Calculated properties

We ran ωB97M(2) with measured sublimation enthalpies and rev-vdW-DF2's formation energy of the solid on the reaction IrH(PF3)4(g) + Al(CH3)3(g) → IrAl(s) + 4 PF3(g) + C2H6(g) + CH4(g) (remark: the same calculation in ωB97M-V missed its lab check) and found that its reaction enthalpy ΔH at T = 298 K is 0.19 eV.
When the reaction 3 Rh(Me-amd)(CO)2(g) + 4 SiH3N(CH3)2(g) → Rh3Si4(s) + 3 CH3NCCH2(g) + 4 CH3NCH2(g) + 3 HCN(g) + 6 CO(g) + 25/2 H2(g) (Me-amd: N,N'-dimethylacetamidinate) is calculated with CCSD(T) with measured sublimation enthalpies and rev-vdW-DF2's formation energy of the solid, the reaction enthalpy ΔH at T = 298 K is 9.49 eV.